DFT results

cristobalite-like germanium diselenide (space group I-42d, no. 122), (101) facet, terminated by half a plane of Se over Se and Ge, from the bulk band edges by r2SCAN+rVV10 -> ionization energy 6.0 eV
cubic rubidium selenide, (111) facet, terminated by Rb over Se, from the bulk band edges by HSE06 -> ionization energy 3.6 eV
Cs2Li2GeO4 (space group P-1, no. 2), (010) facet, terminated by CsO over Li, from the bulk band edges by HSE06 -> ionization energy 4.2 eV
zinc telluride (ZnTe) (space group P6_422, no. 181), (10-11) facet, terminated by half a plane of Zn over Zn and Te, from the bulk band edges by HSE06 -> ionization energy 5.4 eV; vs experiment: ZnTe (F-43m): ionisation energy = 5.79 eV